DFT results

When a neutral Al-on-Mn antisite (next to 8 Al and 6 Mn) in Mn3FeAl4 (space group P4/mmm) (32-atom cell) is calculated with DFT (PBEsol), the mean radial displacement of the defect's first coordination shell (positive outward) is 0.046 Å and the largest host-atom relaxation distance is 0.078 Å.
We ran PET-OMat-S+D3(BJ) (machine-learned potential) on a neutral Tl vacancy defect in Cs2TlCl5 (space group I4mm, no. 107) (32-atom cell, from the pure elements) and found that its formation energy is 3.77 eV.
When a neutral N vacancy (site 6 of 8) in Y2Sc5InN8 (space group R3m) (48-atom cell) is calculated with hybrid DFT (HSE06), the calculated widest DOS gap near the Fermi level E_F is 0.716 eV and the calculated HOMO-LUMO gap is 0.000 eV.
When Pb3CdSnTe5 (space group Cm, no. 8) is calculated with hybrid DFT (HSE06), the smallest interatomic separation is 3.079 Å.
When Zn2CdS3 (space group Cmc21) is calculated with DFT-LDA, the calculated E_g is 1.46 eV.
We ran HISS on Nb4W3Mo4 (space group C2/m, no. 12) and found that its electronic DOS in a window of about ±0.4 eV centered on the Fermi energy is 0.441 states/eV per atom.
When an Al dopant on a vanadium site in WV2O6 (space group P4_2/mnm, no. 136) (1 in 8) is calculated with r2SCAN+rVV10, the electronic DOS in a window of about ±0.4 eV centered on the Fermi energy is 0.307 states/eV per atom, the spin polarization near E_F is 98.57 %, the total magnetization of the cell is 14 μB and the max. atomic spin moment m_s is 1.574 μB.
We ran DFT (PBEsol) on a neutral La vacancy defect (6-fold site) in LaPdNi3B (space group P6/mmm, no. 191) (36-atom cell) and found that its electronic DOS in a window of about ±0.4 eV centered on the Fermi energy is 0.456 states/eV per atom.
When RbCuTe3 (space group C2/c, no. 15) is calculated with DFT (r2SCAN), the lattice parameter along the a axis is 8.014 Å, the unit-cell edge length b is 10.70 Å, the unit cell dimension c is 7.916 Å, the mass density is 5.350 g/cm^3, the average nearest-neighbor distance ⟨d_NN⟩ is 2.845 Å and the lattice angle β of the conventional cell is 103.4 deg.
When a neutral Te antisite on the Zn site in CdZn3S3Te (space group R3m, no. 160) (32-atom cell) is calculated with hybrid DFT (HSE06), the calculated widest DOS gap near the Fermi level E_F is 1.474 eV and the calculated HOMO-LUMO gap is 1.474 eV.
We ran GFN1-xTB (tight binding) on Cu2ZnBr4 (space group P-42m, no. 111) and found that its average electron effective mass is 0.53 m₀.
We ran PET-OMat-S (machine-learned potential) on a (110)-oriented Ca2Zn3Ge surface (space group Pmc2_1, no. 26) (7.6 Å film) and found that its γ_surf is 0.90 J/m^2.
When Ra2PdO3 (space group Immm, no. 71) is calculated with hybrid DFT (HSE06), the calculated direct gap E_g,dir is 2.029 eV.
When a (010)-oriented Be2HgZnS4 surface (space group Cm, no. 8) (3.7 Å film) is calculated with HSEsol, the calculated direct gap E_g,dir is 4.028 eV.
When a neutral Ge vacancy defect in La4Ge3 (space group I-43d, no. 220) (28-atom cell) is calculated with BLYP (remark: doubtful), the electronic DOS in a window of about ±0.4 eV centered on the Fermi energy is 0.798 states/eV per atom.
We ran HSE12 on a neutral O vacancy (site 2 of 3) in a sheet of CuGeO3 (30-atom cell) (remark: not the ground state; doubtful) and found that its E_vac − E_VBM is 7.34 eV.
When a (100)-oriented Co5Pt4Ni4 surface (space group I4/m, no. 87) (9.2 Å film) is calculated with DFT (r2SCAN), the WF is 4.79 eV.
When a neutral native Ba interstitial in Ba5Ga5Sn (space group P-6m2, no. 187) (33-atom cell) is calculated with OFR2, the electronic DOS in a window of about ±0.4 eV centered on the Fermi energy is 0.357 states/eV per atom.
When In4AlP3Sb2 (space group Imm2, no. 44) is calculated with evGW@r2SCAN, the calculated E_g is 1.01 eV.
When tetragonal molybdenum dioxide is calculated with HISS, the total magnetic moment per atom is 0.67 Bohr magnetons per atom.
We ran DFT (PBEsol) on a (010)-oriented Sc3In2Se6 surface (space group C2/m, no. 12) (17.3 Å film) and found that its electronic DOS in a window of about ±0.2 eV centered on the Fermi energy is 0.334 states/eV per atom.
When GdZnAsO (space group P4/nmm, no. 129) is calculated with DFT (PBEsol), the volume per atom is 17.0 Å³/atom.
We ran DFT (PBEsol) on YFePdSi2 (space group I-4m2, no. 119) and found that its calculated E_g is 0.00 eV.
We ran hybrid DFT (HSE06) on Ta3Pd7Au2 (space group I4/mmm) and found that its electronic DOS in a window of about ±0.4 eV centered on the Fermi energy is 0.365 states/eV per atom.
We ran EAM (force field) on TaWMo3 (space group Cm, no. 8) (remark: without LO-TO splitting) and found that its top zone-centre optical mode is 255 cm-1.
When ZnIr2Pd5 (space group Imma, no. 74) is calculated with BEEF-vdW, the electronic DOS in a window of about ±0.4 eV centered on the Fermi energy is 1.182 states/eV per atom.
We ran HISS+SOC on the (100) surface of CsRb4I5 (space group Immm) (7.8 Å film) and found that its calculated direct gap E_g,dir is 4.174 eV.
We ran DFT (r2SCAN) on Cs4Rb4TeSe3 (space group I4mm) and found that its average electron effective mass is 0.34 m₀.
We ran DFT (r2SCAN) on a neutral Bi vacancy in Cs2AuBi (space group Cmcm) (32-atom cell, from the pure elements) (remark: doubtful: it includes the strain energy of another functional's geometry) and found that its formation energy is 2.41 eV.
When a (010)-oriented Sr4Cu2Al3 surface (space group C2/m, no. 12) (4.0 Å film) is calculated with hybrid DFT (HSE06), the electronic DOS in a window of about ±0.2 eV centered on the Fermi energy is 0.653 states/eV per atom.
When Sr2PdAg (space group P4/mmm, no. 123) is calculated with hybrid DFT (HSE06), the electronic DOS in a window of about ±0.2 eV centered on the Fermi energy is 0.409 states/eV per atom and the avg. Fermi velocity v_F is 6.746 10⁵ m/s.
When an As dopant on a Mo site in orthorhombic molybdenum trioxide (25% As) is calculated with r2SCAN+rVV10, the total magnetization of the cell is 1 μB and the max. atomic spin moment m_s is 0.645 μB.